First-principles data

crystal & case & functional & remark & result \\
\hline
clean β-Ga₂O₃(010) surface & etch step (*F)(*O)2(*OH)GaF2 → the surface without it + GaF3(g) (GaF3 leaving; once the site has reacted with 3 HF), 1.37 nm² cell & HSE06-D3(BJ)//r²SCAN+rVV10 & the surface is metastable, as it has a lower form & theoretical initial thin-slab band gap including surface states 3.08 eV; vacuum-aligned HOMO level of the starting slab -7.49 eV; lowest unoccupied level of the slab relative to the vacuum level before reaction -4.41 eV \\
hydroxylated ZrO₂(-111) of the monoclinic phase, with 4.5 bridging OH groups per nm² & reaction O-H* + ZnEt2 → O-ZnEt* + C2H6 (first ligand exchange), 1.33 nm² cell & HSE06-D3(BJ)//r²SCAN+rVV10 & - & theoretical band gap of the thin slab before the reaction step (surface states included) 5.55 eV; vacuum-referenced highest occupied level of the unreacted slab -7.23 eV; slab LUMO energy relative to vacuum before the reaction step -1.69 eV; theoretical electronic gap of the thin slab model with its surface states following the reaction and release of any volatile product 5.18 eV; highest occupied orbital energy E_HOMO of the reacted slab (vacuum level at zero, any gaseous product desorbed) -6.79 eV; post-reaction slab LUMO (vs. vacuum, any volatile product removed) -1.60 eV \\
Ge(100)-2×1 with each dimer capped by one OH and one H and all OH aligned along one side of the row & etch step (*Ge)2(*GeH)Ge(OH) + HF(g) → (*Ge)2(*GeH)GeF + H2O(g) (HF replacing OH), at the Ge that starts bonded to O at 1.80, Ge at 2.44, Ge at 2.45 and Ge at 2.52 Å, whose 1.80 Å bond breaks, 1.28 nm² cell & HSE06-D3(BJ)//r²SCAN+rVV10 & its k-points omit Γ, so the gap may be too wide & theoretical initial thin-slab band gap including surface states 1.77 eV; vacuum-aligned HOMO level of the starting slab -5.31 eV; lowest unoccupied level of the slab relative to the vacuum level before reaction -3.54 eV; theoretical band gap of the thin slab at the transition state, including surface states 1.77 eV; theoretical E_LUMO − E_HOMO of the reacted thin slab (surface states counted, any gas product removed) 1.76 eV; top of the slab's occupied states relative to vacuum at the end of the step, with any evolved gas removed -5.58 eV \\
SiO₂(101) (α-cristobalite, 4.9 single silanols/nm²) & reaction Sn-O-H* + Ti(OMe)4 → Sn-O-Ti(OMe)3* + MeOH (next cycle's ligand exchange; following O-H* + SnCl4 → O-SnCl3* + HCl and then O-SnCl3* + H2O → O-SnCl2(OH)* + HCl and then O-SnCl2(OH)* + H2O → O-SnCl(OH)2* + HCl and then O-SnCl(OH)2* + H2O → O-Sn(OH)3* + HCl; the grafted Sn is bonded to one O and one OH of the surface), 1.63 nm² cell & HSE06-D3(BJ)//r²SCAN+rVV10 & the starting surface has a lower form & theoretical band gap of the thin slab before the reaction step (surface states included) 6.18 eV; vacuum-referenced highest occupied level of the unreacted slab -8.82 eV; slab LUMO energy relative to vacuum before the reaction step -2.64 eV \\